First-principles data

crystal	space group	system	theory	remark	result
Zr2PtGe	P2_1/m, monoclinic	-	PBEsol	-	density of states within about 0.2 eV of the Fermi level 0.783 states/eV per atom
1T-HfTe2	P-3m1, trigonal	scandium-for-hafnium substitution (Sc_{Hf}), 1 in every 9 substituted	HSE06+D3(BJ)	doubtful	density of states within about 0.4 eV of the Fermi level 0.138 states/eV per atom